Al$_{2}$ZnLaSi (I4mm)
functional: r²SCAN+SOC
volume: 19.4 Å³/atom

AgNaTe (Cmme)
functional: r2SCAN
remark: doubtful: it relaxed to a cell whose proportions differ from the given one's by over 8%
volume: 32.6 Å³/atom

Al$_{5}$In$_{2}$As$_{4}$Sb$_{3}$ (R3m)
functional: PBEsol
energy of formation: -0.21 eV/atom

Li$_{3}$SbS$_{3}$Te (R3m)
functional: SevenNet-0 (machine-learned potential)
bulk modulus: 10 GPa

Y$_{2}$SbTe (R3m)
functional: HSE06
volume: 29.8 Å³/atom

SnSrSc$_{2}$O$_{6}$ (R3), in the Sc$_{2}$CaSnO$_{6}$ lattice
functional: r2SCAN
lowest optical phonon at the zone centre (negative if imaginary): 125.7 cm⁻¹
mean electronic relative permittivity: 4.077
long-wavelength refractive index (mean over directions): 2.019
birefringence (extraordinary less ordinary index): -0.059

PbZrO$_{4}$ (I-4m2)
functional: AK13
mean electron mass: 0.75 m_e

Zn$_{4}$SbPN$_{6}$ (Cm)
functional: MACE-MPA-0 (machine-learned potential)
shear modulus (Hill average): 66.49 GPa
Young's modulus (Hill average): 172.3 GPa
Poisson's ratio (Hill average): 0.295
longitudinal speed of sound in a polycrystal: 6.352 km/s
transverse speed of sound in a polycrystal: 3.422 km/s
elastic Debye temperature: 494.8 K

ordered HgSe$_{0.5}$Te$_{0.5}$ (P3m1)
functional: LDA
volume: 30.9 Å³/atom

KHS (R3m)
functional: r2SCAN
volume: 23.1 Å³/atom

NbLuO$_{4}$ (Pban)
functional: r2SCAN
mean electron mass: 3.36 m_e

ScInN2 (P-4m2), -1.5% uniaxial strain along [001]
functional: PBEsol
energy relative to the unstrained cell: 0.716 meV/atom
uniaxial stress, positive in tension: -0.942 GPa